DFT results

When a PbPdYb(10-10) slab (P-62m, hexagonal) (13.5 Å thick layer) is calculated with PBEsol, the surface formation energy is 1.04 J m-2. When Sn4Pt3 (C2/m, monoclinic) is calculated with PBEsol, the volume is 20.5 A^3/atom. When IrCuS2 (P21/m, monoclinic) is calculated with PBEsol (remark: doubtful), the ε_s is 14.3. We ran HSE06 on a PtSrO3(11-20) slab (R-3, rhombohedral) (11.1 Å thick layer) and found that its ionization energy is 5.50 eV.